crystal & case & method & remark & result \\
\hline
α-cristobalite SiO2(101) with a single-silanol density of 4.9 nm⁻² & band of the rock of CH3 bonded to C (mixed with the C-C stretch of CH3 bonded to C; the 2nd highest in wavenumber of 3 such; one mode per cell) at the reacting site after the step O-H* + SiMe3(OEt) → O-SiMe2(OEt)* + CH4, lateral cell size 1.6 nm² & rev-vdW-DF2 & such values missed their lab check in r2SCAN+rVV10; the product may have lower forms & harmonic normal-mode frequency 1091 cm-1 \\
hydroxylated (-111) surface of monoclinic HfO2 with 2.3 terminal OH/nm² and 2.3 bridging OH/nm² & band of the rock of CH3 bonded to S (2 modes per cell) at the reacting site after the step OH* + MeSO3H → O3SMe* + H2O, lateral cell size 1.3 nm² & r2SCAN+rVV10 & such values missed their lab check in r2SCAN+rVV10; the product may have lower forms & intensity-weighted band centre (harmonic) 980 cm-1; harmonic band position after H → D exchange 792 cm-1 \\
4H-SiC(0001), with one OH on each top Si atom & band of the bend of OH bonded to Si (the higher in wavenumber of 2 such; one mode per cell) at the reacting site before the step O-H* + HfCl4 → O-HfCl3* + HCl, 1.0 nm² cell & r2SCAN+rVV10 & an idealized termination & harmonic normal-mode frequency 1062 cm-1; harmonic band position after H → D exchange 782 cm-1 \\
β-Si3N4(0001) with NH2 and NH coverages of 6.0 and 6.0 nm⁻² & band of the wag of NH2 bonded to Hf and Si (mixed with the Si-N stretch of NH bonded to Hf and Si; the higher in wavenumber of 2 such; 2 modes per cell) at the reacting site after the step N-H* + N-HfCl3* → (N)2HfCl2* + HCl (earlier: HfCl4 binds at N-H and loses Cl as HCl), lateral cell size 1.5 nm² & PBEsol & such values missed their lab check in r2SCAN+rVV10; another conformer than in r2SCAN+rVV10; the product may have lower forms & intensity-weighted band centre (harmonic) 866 cm-1 \\